- bare Rh(111) slab, surface Rh atom (bonded to H and 9 Rh; level with the adsorbate-free surface's top heavy atom; one of 2 alike) beside the adsorbed product of the step NH2* → NH* + H* (earlier: NH2 is adsorbed alone), surface concentration Γ = 1.01 nm⁻²: r2SCAN+rVV10 (remark: the product may have lower forms) Rh–H bond length 1.86 Å, shortest Rh–Rh bond length 2.66 Å, longest Rh-Rh bond distance 2.71 Å